Calculated properties

| Formula | Space group | System | Method | Result |
|---|---|---|---|---|
| Cu$_{2}$MnSiS$_{3}$Se | Cm | at 2.5 gigapascals | DFT (LDA) | highest spin magnetic moment among all atomic sites 4.073 μB |
| TaPd$_{6}$Zn | P4/mmm | at 3 gigapascals | r²SCAN+SOC | cell volume per atom 15 Å^3/atom |
| Sc$_{10}$Bi$_{5}$Sb$_{3}$Te$_{2}$ | Amm2 | - | DFT (r2SCAN) | a 5.951 Å; unit-cell edge length b 5.952 Å; c-axis lattice parameter 29.76 Å; mass density 6.662 g/cm^3; ⟨d$_{NN}$⟩ 2.952 Å |
| Y$_{6}$Ga$_{2}$N | Fm-3m | - | DFT (r2SCAN) | E$_{form}$ -0.7 eV per atom |